Simulation summary

HSE06+BSE gives LaLuNb2O8 (I-4) (remark: doubtful) a binding energy of the lowest direct exciton of 0.879 eV, an energy of the lowest bright exciton of 5.047 eV and a refractive index at 589 nm with excitons of 2.195. DFT-r2SCAN gives ordered AlSb0.75As0.25 (R-3m, #166) a lowest optical phonon at the zone centre (negative if imaginary) of 57.67 cm⁻¹.